Simulation summary

Q: What does r2SCAN give for HgMg3SeTe3 (Amm2)?
A: The volume is 32.2 Å³ per atom.

Task: estimate the PBEsol result for tetragonal Cu2InSiS4 (I-42m).
Answer: volume 19.3 Å³ per atom